First-principles data

With BEEF-vdW on rev-vdW-DF2 geometries, we obtain for an ordered monolayer of the amine C12H27N (R-NH2 → RNH2*, R = dodecyl) on clean Ni(111) (surface density 5.5 molecules per nm², 2 in each cell) (remark: not checked against measurements; uncertain by about 0.2 μB) a change in slab spin moment due to the molecular overlayer (ferromagnetic state) of -0.2 μB per molecule.